Computed values

We ran harmonic transition-state theory on RPBE//rev-vdW-DF2 on the reaction Al(hfac)* → Al* + hfac* on Rh(100) (hfac: hexafluoroacetylacetonate) (remark: a lower path, on which other bonds change too, may exist) and found that its log10 of the forward rate constant in s⁻¹ at 200 °C is -0.4, its log10 of the forward rate constant in s⁻¹ at 300 °C is 2.0, its log10 of the forward rate constant in s⁻¹ at 400 °C is 3.7 and its log10 of the reverse reaction rate per site in s⁻¹ at unit coverages and 300 °C is 4.7.
We ran harmonic transition-state theory on RPBE//rev-vdW-DF2 on the reaction Ir(CH2CH)(C2H4)(acac)* → Ir(CH2CH)(acac)* + C2H4* on Ir(100) (acac: acetylacetonate) (remark: DFT didn't follow the whole path) and found that its log10 of the forward rate constant in s⁻¹ at 200 °C is 6.1, its log10 of the forward rate constant in s⁻¹ at 300 °C is 7.3, its log10 of the forward rate constant in s⁻¹ at 400 °C is 8.1 and its log10 of the reverse reaction rate per site in s⁻¹ at unit coverages and 300 °C is 6.5.
We ran harmonic transition-state theory on rev-vdW-DF2 on the reaction Ru(acac)2(CO)$_2$* → Ru(acac)(CO)$_2$* + acac* on Ru(0001) precovered with 5.7 NH per nm² (1.59 nm² cell, acac: acetylacetonate) (remark: this method missed its lab check on clean surfaces' barriers; DFT didn't follow the whole path; may be too fast, as any rise to the separated fragments isn't counted) and found that its log10 of the forward rate constant in s⁻¹ at 200 °C is 4.6, its log10 of the forward rate constant in s⁻¹ at 300 °C is 6.2 and its log10 of the forward rate constant in s⁻¹ at 400 °C is 7.4.